crystal, symmetry, case, theory, result
CdHgOTe, P-4, "+1.5% equibiaxial strain in (001), other strain components zero", MACE-MPA-0+D3(BJ) (machine-learned potential), strain energy Es 4.154 meV per atom; mean in-plane stress (negative in compression) 1.768 GPa
TiSiC2, P63mc, +3.6% shear strain between [0001] and [11-20], MACE-MPA-0 (machine-learned potential), strain energy Es 3.018 meV per atom; shearing stress 2.360 GPa